Computed values

VWNb2O8 [Cmm2], (010) facet, 6.8 Å film by HSE03 (remark: not the ground state) → calculated energy gap 0.00 eV
ZrHfCN [P4/mmm] by PET-OMat-S (machine-learned potential) → bulk modulus B 238 GPa